DFT results

- ScHfCo2(110) surface (space group P4/mmm, no. 123), d_slab = 8.8 Å: MS1 electronic DOS in a window of about ±0.2 eV centered on the Fermi energy 0.566 states/eV per atom, degree of spin polarisation around E_F 4.15 %, maximum site-projected spin moment 1.358 μ_B
- W2B3 (space group Imm2), (100) surface, 12.1 Å film: HISS electronic DOS in a window of about ±0.2 eV centered on the Fermi energy 0.195 states/eV per atom
- NiAu2 (space group I4/mmm, no. 139): DFT-HSE06 electronic DOS in a window of about ±0.2 eV centered on the Fermi energy 0.346 states/eV per atom, average Fermi velocity 8.363 10⁵ m/s
- La5In3(101) surface (space group I4/mcm, no. 140), d_slab = 13.8 Å: DFT-PBEsol electronic DOS in a window of about ±0.2 eV centered on the Fermi energy 1.180 states/eV per atom
- ScRuSi(10-10) surface (space group P-62m, no. 189), d_slab = 17.8 Å: DFT-r2SCAN electronic DOS in a window of about ±0.2 eV centered on the Fermi energy 0.367 states/eV per atom
- VNiGa(11-20) surface (space group P-6m2, no. 187), d_slab = 8.1 Å: DFT-r2SCAN electronic DOS in a window of about ±0.2 eV centered on the Fermi energy 1.133 states/eV per atom
- FeIr4Rh3 (space group C2/m): DFT-r2SCAN electronic DOS in a window of about ±0.2 eV centered on the Fermi energy 1.020 states/eV per atom, degree of spin polarisation around E_F 0.71 %, maximum site-projected spin moment 3.318 μ_B
- Ti3MoPt(001) surface (space group Cmcm, no. 63), d_slab = 4.4 Å: DFT-r2SCAN electronic DOS in a window of about ±0.2 eV centered on the Fermi energy 0.984 states/eV per atom
- RuRh (space group P-3m1), (0001) surface, 17.1 Å film: HISS electronic DOS in a window of about ±0.2 eV centered on the Fermi energy 0.795 states/eV per atom
- Zr5Rh4Cu (space group P4/mmm, no. 123): DFT-r2SCAN electronic DOS in a window of about ±0.2 eV centered on the Fermi energy 0.837 states/eV per atom
- Ag2GaAl6(100) surface (space group C2/m, no. 12), d_slab = 12.7 Å: DFT-HSE06 electronic DOS in a window of about ±0.2 eV centered on the Fermi energy 0.382 states/eV per atom
- TaMoNiAl (space group F-43m, no. 216): vdW-DF3-opt2 electronic DOS in a window of about ±0.2 eV centered on the Fermi energy 0.479 states/eV per atom, average Fermi velocity 2.351 10⁵ m/s
- AgAl3 (space group P4/nmm, no. 129): r2SCAN+D4 electronic DOS in a window of about ±0.2 eV centered on the Fermi energy 0.330 states/eV per atom
- Hf3WC4(010) surface (space group C2/m, no. 12), d_slab = 6.4 Å: DFT-PBEsol electronic DOS in a window of about ±0.2 eV centered on the Fermi energy 0.396 states/eV per atom
- scandium monotelluride(110) surface (space group P4/nmm, no. 129), d_slab = 5.6 Å: DFT-HSE06 electronic DOS in a window of about ±0.2 eV centered on the Fermi energy 0.426 states/eV per atom
- LaSc5Zn4(110) surface (space group P4/mmm, no. 123), d_slab = 9.4 Å: DFT-PBEsol electronic DOS in a window of about ±0.2 eV centered on the Fermi energy 1.269 states/eV per atom